optB86b-vdW gives bilayer WSe₂ (bottom)/WSSe (top, S-W-Se going up) with stacking sequence AbA BaB (stacking listed bottom to top, anions in uppercase, layers strained to a common in-plane lattice constant) (remark: not checked against measurements; sensitive to the choice of valence shells) an interlayer gap Δz between the interfacial atomic planes of 3.123 Å.
HSE predicts that germanium-doped tetragonal-phase Hf₀.₂₅Zr₀.₇₅O₂ (P42/nmc), doping level 6.25% of cation sites (fully relaxed, single Zr₂₃Hf₇Ge₂O₆₄ SQS) (remark: not checked against measurements) has a shortest axis of the pseudocubic unit cell of 5.061 Å, a bpc (apc ≤ bpc ≤ cpc) of 5.065 Å and a long-axis lattice parameter of the pseudocubic cell of 5.213 Å.
HSE gives a vacancy–Si defect pair (V_N–Si_N) in β-Si₃N₄ (P6₃/m) (charge -3, spin 1/2, on the N site with 3 Si at a mean 1.74 Å and the N site with 3 Si at a mean 1.74 Å, about C1 symmetry, nucleus: Si with 2 N at 1.79 to 1.83 Å and 2 Si at 2.18 to 2.34 Å, 2.34 Å from the atom with the most spin) an integrated spin magnetization in the atom's Voronoi volume of 0.183 electrons, a s-orbital spin population in the atom's PAW sphere of 0.010 electrons, a p-projected spin magnetization within the atom's PAW sphere of 0.035 electrons and a d-orbital spin population in the atom's PAW sphere of 0.018 electrons.
PBEsol ΔSCF on r2SCAN+rVV10 geometries gives an S atom (in F4S, which has no bond to the surface; bonded to 4 F) of reacted SF6 (split into F4S (with no bond to the surface) and 2 × F (on Si)) on (2×1)-reconstructed Si₀.₅Ge₀.₅(100) with each dimer atom capped by a single H (θ = 0.82 nm⁻²) (remark: its lab check passed, but had no case like this; one random arrangement of the alloy; other products may be lower; less sure, as electrons probably drifted into a level that the hole pulls down; a charge-transfer final state, so the main line may lie higher) a S 2p3/2 core-level binding energy (CLBE, from the surface's pre-adsorption vacuum level, aligned to one measured peak) of 173.52 eV.
r2SCAN+rVV10 gives the reaction HBr(g) → HBr(surface, split or whole) on restructured clean m-HfO₂(001) after adsorption of 2.8 HBr molecules per nm² (1.05 nm² supercell) (remark: not checked against measurements) a ΔEr averaged over coverage from 0 to this value of -2.17 eV and an average ΔE of reaction over the coverage range from 0.9 per nm² to the present coverage of -1.78 eV.
ωB97M-V/C-PCM//B3LYP-D4 predicts that the aqueous oxidation of the Si-Si bond of SiH(OH)-SiH2 in the ring SiH(OH)(SiH2)4 (a cluster model of amorphous silicon) by peracetic acid (3 extra explicit H2O, [etchant] = 1 M, multistep oxidation pathway) (remark: this method missed its lab check) has a ΔG‡ at 25 °C (maximum rise in G from the reactants or any prior minimum) of 83.0 kJ/mol and a log10(k_Eyring/s⁻¹) per bond at 25 °C with 1 mol/L etchant of -1.8.
optB88-vdW//r2SCAN+rVV10 gives the reaction OctPO3H2 → C8H18O3P* + H* (by C-H scission; OctPO3H2 = octylphosphonic acid) on bare Mo(110) (1.54 nm² cell) (remark: r2SCAN+rVV10 missed its lab check on barriers; crowded by its periodic images) an activation barrier from the adsorbed state of 0.84 eV.
rev-vdW-DF2//r2SCAN+rVV10 predicts that the reaction N-H* + HfCp(OMe)3 → N-Hf(C5H5)(OMe)2* + MeOH (HfCp(OMe)3 = (cyclopentadienyl)trimethoxohafnium) on AlN(0001) surface terminated by NH₂ on three quarters of the top Al and by NH₃ on the remaining quarter (surface cell area 1.00 nm²) (remark: r2SCAN+rVV10 missed its lab check on barriers; a lower path may exist; the polar slab has an unscreened field) has an activation barrier from the adsorbed state of 1.39 eV and an ETS − E(separated reactants) of 0.74 eV.
r2SCAN-D4//ωB97X-D3(BJ) predicts that the gas-phase dissociative ionization e⁻ + Rh(hfac)(cod) → Rh(cod) + hfac⁺ (rearranged) + 2 e⁻ (cod: 1,5-cyclooctadiene, hfac: hexafluoroacetylacetonato) (remark: not checked against measurements) has a thermochemical threshold at 0 K of 14.91 eV.
r2SCAN+rVV10 predicts that antipolar o-ZrO₂ (Pbca) with 6.25% Gd cation substitution compensated by 1.56% vacancies on the O sublattice (fully relaxed, single Zr₃₀Gd₂O₆₃ SQS) (remark: not checked against measurements) has a shortest axis of the pseudocubic unit cell of 5.052 Å, a bpc (apc ≤ bpc ≤ cpc) of 5.116 Å and a long-axis lattice parameter of the pseudocubic cell of 5.277 Å.
PBEsol ΔSCF on r2SCAN+rVV10 geometries gives a Cl atom (in Cl3Hf; bonded to Hf; one of 3 alike) of the adsorbed product of the step N-H* + HfCl4 → N-HfCl3* + HCl on Si(100)-2×1 surface saturated with H–Si–Si–NH₂ dimers, all oriented the same way within a row (θ = 0.85 nm⁻²) (remark: its lab check passed, but had no case like this; the product may have lower forms) a Cl 2p3/2 core-level binding energy (CLBE, from the surface's pre-adsorption vacuum level, aligned to one measured peak) of 202.60 eV.
r²SCAN predicts that AlRu (Pm-3m) (pure shear stress on the (110) plane in the [001] direction) (remark: run without spin, though a magnetic state lies lower at the highest stress; past the first instability in r2SCAN) has an interatomic distance of the most elongated Ru-Al neighbor pair at 21% applied shear strain of 2.931 Å, an interatomic distance of the most elongated Ru-Al neighbor pair at 24.5% applied shear strain of 2.999 Å and an interatomic distance of the most elongated Ru-Al neighbor pair at 28% applied shear strain of 3.068 Å.